Computed values

crystal  symmetry  system  method  remark  result
cobalt monosilicide  P213, #198  randomly distributed Si vacancies, defect site fraction 3.1/100 overall, 6% on Si sites, spin-polarized with FM initial guess  r2SCAN on PBEsol geometries  this functional tends to overestimate metals' moments  Fermi-level DOS per atom 0.26 states/(eV atom)
one hydrogen atom introduced into the amorphous Ru50Ta50 structure  -  one simulation cell, energetically preferred site, four Ta atoms at 1.96, 1.96, 1.98 and 1.98 Å, ZPE neglected  r2SCAN  this method missed its lab check on diffusion barriers; a learned potential made the glass  absorption energy per atom at the most stable site relative to H2 gas -0.31 eV
elementary step Ti(C2H5)Br3* + H* ⟶ TiBr3* + C2H6* on Al-terminated γ-phase TiAl(110)  -  -  harmonic transition-state theory on optB88-vdW//rev-vdW-DF2  the same calculation in rev-vdW-DF2 missed its lab check on barriers; a much lower path may exist  log10 k_fwd (s⁻¹ per site, unit coverages) at 200 °C -0.4; log10 k_fwd (s⁻¹ per site, unit coverages) at 300 °C 2.0; log10 k_fwd (s⁻¹ per site, unit coverages) at 400 °C 3.8; log10 k_b (s⁻¹ per site, unit coverages) at 300 °C 0.7
amorphous mixed oxide of indium, gallium and zinc in the atomic proportions 4:2:3  -  O atom (of a hydroxyl; neighbours In at 2.22 Å (which has 6 O), In at 2.29 Å (6 O), In at 2.36 Å (7 O); H at 0.971 Å; 0.97 Å from the defect) at interstitial H (charge +1; as a hydroxyl; nearest metals In at 2.7 Å, Ga at 2.7 Å, In at 2.8 Å, In at 2.8 Å and Ga at 3.2 Å)  HSE06 on r2SCAN geometries  such values missed their lab check; a learned potential made the glass  ¹⁷O quadrupole coupling constant (C_Q) -6.63 MHz; EFG asymmetry parameter η 0.19
gaseous HOI  -  name: hypoiodous acid  ωB97X-D3(BJ)  -  energy of zero-point vibrations 0.347 eV
clean TiN(100) surface  -  reaction [C5H7O2]* + Zr(NMe2)4 → NMe2* + [C5H7O2]Zr(NMe2)3* (Zr(NMe2)4 = tetrakis(dimethylamido)zirconium) at a full inhibitor layer of acetylacetone (enol) (bound by Hacac → C5H7O2* + ½ H2; 3.4 per nm²), 1.78 nm² of surface per supercell  rev-vdW-DF2//r2SCAN+rVV10  not checked against measurements; from a constrained structure, not a true saddle; its electronic state is in doubt  activation barrier from the adsorbed state 4.26 eV
monoclinic hafnium oxide  P21/c, #14  V_O-La_Hf associate, 3-fold Hf-coordinated O site, mean distance 2.08 Å, total magnetic moment 0 μB for q = +1 and 1 μB for q = 0  r2SCAN  the host also self-traps holes; such energies were too low in their lab check  vertical emission energy for radiative hole capture at charge state 0 2.01 eV; vertical photoionization energy for hole emission from charge state +1 4.35 eV
an O vacancy with added 2 H near the interface of amorphous HfO2 on amorphous In2O3  -  5.4 Å into the amorphous HfO2 from interface 1  HSE06  one site in one model; a metastable level; this method missed its lab check  +1/0 CTL referenced to the VBM of amorphous In2O3 1.39 eV
bare Cu(100)  -  HfCl4 adsorbed on a full inhibitor layer of (dimethylamino)trimethylsilane (bound by SiMe3(NMe2) → SiC5H14N* + ½ H2; 2.0 per nm²), 1.01 nm² cell, gas at 10 Pa  transition-state theory on r2SCAN+rVV10  not checked against measurements; it binds more strongly between the inhibitors; rates may be too high at low temperature; with estimated vibrations  log10(equilibrium coverage) of the molecularly adsorbed species at 250 °C, as a fraction of sites and with reactions neglected -2.7
Mo(110), with half a layer of O in threefold hollows (2×1)  -  O atom (in C2F3O2; bonded to C) of reacted CF3COOH (split into C2F3O2 (on Mo) and H (on Mo)), coverage 0.89 per nm²  PBEsol ΔSCF on r2SCAN+rVV10 geometries  not checked against measurements; other products may be lower  O 1s BE shift (after adding the work function of the surface without adsorbates, reference: O attached to C in CF3COOH vapor) -2.99 eV
the reaction BH2* → BH* + H* on Rh(211)  -  -  r2SCAN+rVV10//rev-vdW-DF2  the same calculation in rev-vdW-DF2 missed its lab check; the slab's lower magnetic state isn't used  activation barrier relative to the adsorbed reactant 0.01 eV
lone iridium atom on a free-standing one-layer GaS membrane with one missing S atom in the top face  -  -  rev-vdW-DF2 on r2SCAN+rVV10 geometries  not checked against measurements; the highest hop lies on one face, not in the crossing  through-sheet diffusion barrier from the deepest site 5.46 eV
hydroxylated m-ZrO2(-111) slab carrying 4.5 bridging OH per nm²  -  reaction C4H12NSi* + H2O → C4H13NOSi + H* at a full inhibitor layer of bis(dimethylamino)dimethylsilane (bound by SiMe2(NMe2)2 + H* → SiC4H12N* + C2H7N; 2.3 per nm²), 1.33 nm² of surface per supercell  HSE06-D3(BJ)//r2SCAN+rVV10  r2SCAN+rVV10 missed its lab check on layers' densities and losses; a higher saddle may lie on the way  activation barrier from the adsorbed state 1.47 eV; ΔE_TS (vs. separated reactants) 0.52 eV
the aqueous cleavage of the Si-N bond of Si(NHSiH3)2(NH2)-NH2 (a cluster model of silicon nitride) by F⁻  -  3 further explicit waters, etchant at 1 mol/L, associative path  LC-ωPBE-D3(BJ)/SMD//B3LYP-D4  this method missed its lab check; the change with temperature is unreliable; ωB97M-V's Si-N barriers are far below those from measured etch rates  log10 k (Eyring, per bond, k in s⁻¹, 80 °C, 1 M etchant) 0.9
N in place of O at the 180° domain wall on (100) in polar orthorhombic (Pca21) Hf0.5Zr0.5O2  -  with the tetragonal pattern kept and the polar layers in register, cations ordered in planes that alternate along c, charge -1, defect at (0.25, 0.75, 0.25) of the non-polar parent's cell, 3-fold O site, one defect per 51 Å² of wall, wall moving with oxygen staying in its cation tetrahedron  r2SCAN+rVV10  not checked against measurements; depends on the cell's width  barrier to domain-wall motion in the defect-free reference, same wall area 0.281 eV
interfacial H at coincident Mo(110)/Ru(0001)  -  interfacial solute density of one atom per 1.05 nm², 15:16 surface cells in coincidence at 24.7°, ruthenium layer strained by 3% and 0.9%  PBEsol  the same calculation in r2SCAN missed its lab check; an idealized interface, with no sites tried inside the Ru  change in ideal work of separation per segregant atom, Rice-Wang thermodynamic model, segregant on the Ru fracture surface (negative if embrittling) -0.74 eV
IGZO  P2/m, #10  Al_Ga-Al_Ga associate, Ga and Zn ordered in rows, charge 0, atom: Al with 5 O at 1.81 to 2.07 Å, part of the defect  r2SCAN ΔSCF  such values missed their lab check, which had only other elements  Al 2p core-level binding energy shift relative to substitutional Al on the Ga site in charge state 0 0.05 eV; Al 2p BE shift due to initial-state effects, relative to the Al-on-Ga defect at q = 0 0.03 eV; final-state contribution to the Al 2p core-level shift relative to Al on the Ga site in charge state 0 0.02 eV
bare Ru(0001)  -  reaction Ru(C6H6)(chd) → Ru(chd)* + C6H6* (Ru(C6H6)(chd) = (benzene)(1,3-cyclohexadiene)ruthenium) at a full inhibitor layer of aniline (bound by aniline → C6H6N* + ½ H2; 1.9 per nm²), 1.57 nm² cell, gas at 10 Pa  transition-state theory on optB88-vdW//r2SCAN+rVV10  not checked against measurements; a spectator ligand has slipped on or left its metal; from a constrained structure, not a true saddle; the inhibitors move aside, over an unknown barrier; the product can fall back, so it assumes a further step that takes 1 s; the top may be a constrained point on the way into the layer; with estimated vibrations  log₁₀ of the net reaction rate per surface site (s⁻¹) at 150 °C, side reactions ignored -2.5; log₁₀ of the net reaction rate per surface site (s⁻¹) at 250 °C, side reactions ignored -3.3; log₁₀ of the net reaction rate per surface site (s⁻¹) at 350 °C, side reactions ignored -5.0
Si(OH)3-OGe(OH)3 + H2O (aqueous Si–O cleavage, SiGe oxide cluster model)  -  model with 3 extra explicit waters, reacting associatively in pure water  ωB97M-V/SMD//B3LYP-D4  this method missed its lab check; in ωB97M-V/SMD it lies below a neighboring minimum, so is no barrier from that side  first transition-state free energy referenced to the reactants at infinite separation (silicon–oxygen bond formation, 25 °C) 48.5 kJ/mol; free energy of the H-transfer transition state TS3 relative to the isolated reactants at 25 °C 65.7 kJ/mol; G_rel of the 4th TS (Si–O bond-breaking step, 25 °C, separated reactants as reference) 57.7 kJ/mol
gas-phase reaction SiCl3(CH2CH2CH3) + Si(OH)2(OSiH3)2 → Si(OH)(OSiH3)2(OSiCl2(CH2CH2CH3)) + HCl  -  second reactant: a molecular model of a geminal silanol; surface modeled: silica  ωB97M-V//ωB97X-D3(BJ)  not checked against measurements  enthalpy change from reactants to products at 298 K -43.1 kJ/mol; reaction free energy ΔG at 100 °C and 1 bar -19.8 kJ/mol; reaction free energy ΔG at 200 °C and 1 bar -13.1 kJ/mol; reaction free energy ΔG at 300 °C and 1 bar -6.4 kJ/mol; reaction free energy ΔG at 400 °C and 1 bar 0.3 kJ/mol
the gas-phase silylation WF6 + SiH2Cl2 → W(SiHCl2)F5 + HF  -  -  CCSD(T)//ωB97X-D3(BJ)  not checked against measurements; its basis overbinds saddles with such heavy atoms, so the barrier is probably too low  enthalpy of activation at 298 K (singlet pathway, from separated reactants) 211.2 kJ/mol
step in which adsorbed CH3N(CH2)CH2CN(CH3)CH3 and adsorbed O react to give adsorbed CH3N(CH)CH2CN(CH3)CH3 and adsorbed OH on Ni(111)  -  -  harmonic transition-state theory on rev-vdW-DF2  this method missed its lab check on barriers  log10 k_fwd (s⁻¹ per site, unit coverages) at 200 °C 0.7; log10 k_fwd (s⁻¹ per site, unit coverages) at 300 °C 2.9; log10 k_fwd (s⁻¹ per site, unit coverages) at 400 °C 4.6; log10 k_b (s⁻¹ per site, unit coverages) at 300 °C 4.7
α-cristobalite SiO2(101) with 4.9 NH2 per nm²  -  band of the scissor of CH2 bonded to C and N (mixed with the antisymmetric deformation of CH3 bonded to N; antisymmetric deformation of CH3 bonded to C; 2 modes per cell) at the reacting site after the step N-H* + Hf(NEtMe)4 → N-Hf(NEtMe)3* + HNEtMe, 1.6 nm² cell  PBEsol  not checked against measurements; one of several forms of this termination; the product may have lower forms  IR intensity per cell with the field normal to the surface 5.0 km/mol
amorphous mixed oxide of indium, gallium and zinc in the atomic proportions 5:1:6  -  O atom (bonded to 2 In and 1 Zn; to 2 In and 2 Zn without the defect; 2.16 Å from the defect) at an O vacancy (charge +2; the missing O was bonded to 1 In, 1 Ga and 1 Zn; nearest metals Zn at 2.4 Å, Ga at 2.7 Å, In at 2.8 Å, Zn at 3.2 Å and Zn at 3.3 Å)  r2SCAN  not checked against measurements; a learned potential made the glass; without the cell's charged background, about 0.2 eV higher per unit of positive charge; with the core hole its sign may differ  initial-state chemical shift of the O 1s binding energy from its mean in the defect-free film -0.54 eV; defect-induced initial-state shift in the O 1s binding energy of the same atom -0.05 eV